collision-limit rate theory on PW6B95-D3(BJ)//ωB97X-D3(BJ) run on CuI + H₂O₂ → Cu(OOH) + HI (gas-phase protonolysis) (remark: the same calculation in ωB97M-V missed its lab check on rates; no saddle was found, and the real rate may be far lower) finished: log10 of an upper bound on the rate constant in cm³ molecule⁻¹ s⁻¹ (100 °C, high-pressure limit) = -31.5, log10 of an upper bound on the rate constant in cm³ molecule⁻¹ s⁻¹ (200 °C, high-pressure limit) = -26.7, log10 of an upper bound on the rate constant in cm³ molecule⁻¹ s⁻¹ (300 °C, high-pressure limit) = -23.6, log10 of an upper bound on the rate constant in cm³ molecule⁻¹ s⁻¹ (400 °C, high-pressure limit) = -21.4